First-principles data

According to r2SCAN, Cl substituting for O adjacent to an interstitial F atom (Cl_O–Fᵢ) in monoclinic zirconia (charge +2, on the O site with 3 Zr at 2.05 to 2.16 Å, atom: Zr with 6 O at 2.04 to 2.38 Å, 1 F at 2.38 Å and 1 Cl at 2.47 Å, 2.4 Å from the defect) has a Bader charge of Zr (ground state) of 2.62 e and a change in the Bader charge of Zr (from the perfect crystal) of -0.04 e.